Simulation summary

Q: What does r²SCAN+rVV10 give for a (010)-oriented surface of C11H18CdO10 [P-1, #2] (top layer 4 H (out of H4O), then H, CHO, O (out of H4O) and H, from the bulk band edges)?
A: The electron affinity is 1.6 eV.

Q: What does r²SCAN with HSE06 band edges give for silicon on the gallium site in CaLaGa3S7 [P21, #4] (site 2a at 0.45 0.5 0.9, in the growth that favours it most)?
A: The formation energy with Fermi level at valence band top (charge +1) is -1.52 eV and the formation energy with Fermi level at valence band top (charge -1) is 3.61 eV.

Task: estimate the r²SCAN+U result for the (0001) surface of CaCrF6 [R-3] (ending in half a plane of Ca over 3 F, from the bulk band edges).
Answer: ionization energy 8.7 eV

Task: estimate the r2SCAN meta-GGA result for a (01-12)-oriented surface of BaAg6F12 [R-3m, #166] (top layer 2 F (out of AgF2), then Ag (out of AgF2) and 2 F).
Answer: work function 6.5 eV

Task: estimate the r²SCAN with HSE06 band edges result for a germanium-site vacancy in Dy3AgGeS7 [P63, #173] (remark: further charges may be stable; 4f levels left out).
Answer: transition level above valence band (+2/0) 1.11 eV, transition level below conduction band (+2/0) 1.81 eV, transition level above valence band (0/-2) 1.32 eV, transition level below conduction band (0/-2) 1.60 eV, transition level above valence band (-2/-4) 1.68 eV and transition level below conduction band (-2/-4) 1.24 eV

Q: What does r²SCAN+U give for a (110)-oriented surface of Y2VO5 [C2/c, #15] (top layer O, then VO, from the bulk band edges)?
A: The electron affinity is 3.3 eV.

Task: estimate the r²SCAN with HSE06 band edges result for interstitial H in Ba4Ti3O10 [Fmm2] (in the growth that favours it most).
Answer: formation energy with Fermi level at valence band top (charge +1) -1.51 eV and formation energy with Fermi level at valence band top (charge -1) 4.87 eV

Q: What does r²SCAN+rVV10 with HSE06 band edges give for a hydrogen interstitial in Nb2Se9 [P-1, #2] (in the growth that favours it most)?
A: The formation energy with Fermi level at valence band top (charge +1) is 1.30 eV, the formation energy with Fermi level at valence band top (charge 0) is 1.05 eV and the formation energy with Fermi level at valence band top (charge -1) is 1.64 eV.

Task: estimate the r2SCAN meta-GGA result for a (101)-oriented surface of Cu4Ge [I4/m, #87] (top layer Cu, then Cu and Ge).
Answer: tensile surface stress averaged over directions 1.1 N/m

Task: estimate the r2SCAN meta-GGA result for a (100)-oriented surface of Cu2CdSiSe2S2 [C2, #5] (top layer half a layer of Cu, then SeS).
Answer: tensile surface stress averaged over directions 0.0 N/m

Task: estimate the HSE06 hybrid DFT result for S on O's site next to Zn on Ga's site in β-Ga2O3 [C2/m] (remark: S_O(+4) may not be converged; the host may rearrange around S_O(+4)).
Answer: binding energy (positive if they attract) (S_O(+4) + Zn_Ga(-1) → S_O–Zn_Ga(+3)) 2.20 eV

Q: What does r²SCAN with HSE06 band edges give for aluminum on the beryllium site in K2Na4Be2O5 [P42/mnm, #136]?
A: The emission width at 300 K (hole capture at charge 0) is 0.72 eV.